First-principles data

With M06-SX, we obtain for B$_2$PSb (space group R3m) (under uniaxial strain of +2% in the [11$\bar{2}$0] direction, other dimensions fixed) a computed smallest direct gap of 1.546 eV.
With vdW-DF-cx, we obtain for AlIn$_2$N$_3$ (space group Imm2) a computed smallest direct gap of 0.657 eV.
Calculations on KAuC$_2$ (space group P4$_2$/mmc) ((001) plane strained biaxially by +1.2%) with HISS yield a computed smallest direct gap of 3.324 eV.
With r2SCAN, we obtain for ZrPt$_2$S$_3$Se$_3$ (space group P3m1) a computed smallest direct gap of 1.025 eV.